Calculated properties

LiMo3O8Y in P3m1 by r2SCAN+rVV10 → incompressibility 188 GPa
B2MgO4 in I-4 by r²SCAN → incompressibility 179 GPa
Ta2Re2C3 in R-3m by r²SCAN → incompressibility 317 GPa
Co8Ir8Sc6Si7 in Fm-3m by r²SCAN → incompressibility 191 GPa
C5Ca2Co5Lu3 in P42 by r²SCAN → incompressibility 116 GPa
AlCuMn2 in C2/m by r²SCAN → incompressibility 105 GPa
B2Ba2F14Si in C2/m by r²SCAN → incompressibility 51 GPa
C4SbZr5 in P63/mmc by r²SCAN → incompressibility 185 GPa
Nb2O3V in P4/mmm by r²SCAN → incompressibility 233 GPa
AuSr2Tl in Fm-3m by r²SCAN → incompressibility 37 GPa
ilmenite CdO3Sn in R-3 by r²SCAN → incompressibility 152 GPa [experiment: CdO3Sn (phase not stated): bulk modulus = 185 GPa]
Sc2RuZn in P4/mmm by r2SCAN+rVV10 → incompressibility 110 GPa
FeNa2O6Ru in P21/c by r2SCAN+U → incompressibility 126 GPa
Fe4PdRe3 in P-6m2 by r²SCAN → incompressibility 216 GPa
CrRuSi2 in P21 by r²SCAN → incompressibility 204 GPa
C4GeMn8Pr4Si3 in Pmm2 by r²SCAN → incompressibility 94 GPa
GaMn2W in Fm-3m by r²SCAN → incompressibility 150 GPa
Na4O4Ru in I4/m by r²SCAN → incompressibility 54 GPa
As3BiGa4 in P-43m by r2SCAN+rVV10 → incompressibility 64 GPa
BiCdGeHgNaSr in P21/m by r²SCAN → incompressibility 39 GPa
MoO5Ta in C2/c by r2SCAN+U → incompressibility 206 GPa
GeInSe in R-3m by r2SCAN+rVV10 → incompressibility 35 GPa
HfO3V in R3c by r2SCAN+U → incompressibility 182 GPa
Ca5N4Pm7Sn2Tl2 in P2/m by r²SCAN → incompressibility 72 GPa
Hg2Mn3O8 in C2/m by r2SCAN+U → incompressibility 145 GPa
MoO3W in R-3 by r2SCAN+U → incompressibility 184 GPa
IrSbTe in P213 by r2SCAN+rVV10 → incompressibility 139 GPa
SiO2 in C2/m by r²SCAN → incompressibility 165 GPa [experiment: SiO2 (amorphous, fused quartz): bulk modulus = 36.5 GPa]
Hg9Pd6Te2Zn in P-4m2 by r2SCAN+rVV10 → incompressibility 90 GPa
B4Cd2Zr3 in R3m by r²SCAN → incompressibility 136 GPa
LuCoC in P4/mmm by r²SCAN → incompressibility 146 GPa
NiSb2Ti5 in I4/mcm by PBEsol → incompressibility 133 GPa